| Compound | Space group | System | Theory | Remark | Result |
|---|---|---|---|---|---|
| clean Cu(111) | - | etch step CCl4(g) → CCl3 (on 3 Cu) + Cl (on 3 Cu), where the CCl3 is held only through its Cl, with no bond from its C to the surface (CCl4 breaking its C-Cl bond), lateral cell area of 0.88 nm² | rev-vdW-DF2//r²SCAN+rVV10 | not checked against measurements | adsorption energy before reaction (negative if bound) -0.35 eV |
| gaseous SiH3N(CH3)2 | - | 10 Pa in 100 Pa of N2 | unimolecular rate theory on r²SCAN-D4//PBE0-D3(BJ) | the same calculation in ωB97M-V missed its lab check on main-group rates | log10 of the total one-step unimolecular decomposition rate in s⁻¹ (100 °C) -20.0; log10 of the total one-step unimolecular decomposition rate in s⁻¹ (200 °C) -12.9; log10 of the total one-step unimolecular decomposition rate in s⁻¹ (300 °C) -8.3; log10 of the total one-step unimolecular decomposition rate in s⁻¹ (400 °C) -4.8; temperature at which the total one-step unimolecular decomposition rate reaches 0.01 s⁻¹ 500 °C |
| La4Rh3 | #220 | cell and coordinates from the r²SCAN meta-GGA | r2SCAN meta-GGA | - | ballistic conductance per area (across the (001) plane) 0.295 ×10¹⁵ S/m²; ballistic conductance per area (across the (110) plane) 0.296 ×10¹⁵ S/m²; ballistic conductance per area (across the (111) plane) 0.292 ×10¹⁵ S/m² |
| first transition state in the aqueous cleavage of the Si-O bond of Si(OH)2-O in the ring Si(OH)2O(SiH2O)3 (a cluster model of SiO2) by water | - | 3 further explicit waters, in pure water, associative path; at this point: Si-O forms | ωB97M-V/SMD//B3LYP-D4 | - | Si-O Wiberg bond order (bond to the leaving group) 0.69; intrinsic atomic orbital charge on the central Si 1.88 e; intrinsic atomic orbital charge on the leaving O -1.01 e; Si-O Wiberg bond order (forming bond) 0.23 |